Simulation summary

formula  space group  case  theory  remark  isotropic hyperfine coupling constant of ¹⁷⁷Hf [MHz]  ¹⁷⁷Hf anisotropic hyperfine parameter b (A∥ = a + 2b) [MHz]
HfO2  Pca21  F on O's site next to Ti on Hf's site, charge 0, spin 1/2, on the O site with 3 Hf at a mean 2.10 Å, about C1 symmetry, nucleus: Hf with 7 O at 2.04 to 2.24 Å, 3.9 Å from the atom with the most spin  DD-PBE0 on HSE06 geometries  hardly checked against measurements for such a metal; the electron may be partly the host's own; the isotropic part lacks core polarization  3.67  0.29